First-principles data

According to HSE06@PBE, SnGe7SSe5Te2 in #6 has a theoretical band gap of 0.79 eV.
According to PBE+D3(BJ), a Br-on-Te substitution (Br_{Te}) (next to 3 Sb) in InSbTe3 in #160 (Br doping level: 4.76%) has a density of states within about 0.4 eV of the Fermi level of 0.268 states/eV per atom.
According to PET-MAD-S 1.6+D3(BJ) (machine-learned potential), Bi4S3Te3 in #8 (remark: without LO-TO splitting) has a highest zone-center phonon of 229 cm-1.
At the DFT (PBEsol) level, Sn substituting for Ge (site 1 of 2) in GeSi6 in P1 (1 in 4) shows a theoretical widest gap near the Fermi level of 0.389 eV and a theoretical gap between filled and empty levels of 0.389 eV.
According to PET-OMat-S (machine-learned potential), Pt2GeSi in #31 has a volume of 16.1 Å³/atom.
According to DFT (PBEsol), a Hf-on-Zr substitution (Hf_{Zr}) in a sheet of TiZrNTe2 (site fraction 1/7) has a substitution energy of 0.20 eV.
According to DFT (PBEsol), a Si-on-Ga substitution (Si_{Ga}) (site 1 of 2) in AlGa3P4 in #111 (biaxial ε∥ = +2.4% on (001), 8.33% Si) has a lattice constant a of 5.576 Å, a lattice constant c of 5.243 Å, a mean distance from the doped site to its 4 nearest neighbours of 2.294 Å and a change in volume per atom of -1.416 %.
According to r²SCAN+rVV10, a Br-on-Se substitution (Br_{Se}) (site 1 of 3) in In2Ga2Se3Te in #1 (at a (100) biaxial strain of +1% (ordered structure's axes), site fraction 1/12) has a theoretical widest gap near the Fermi level of 0.681 eV and a theoretical gap between filled and empty levels of 0.000 eV.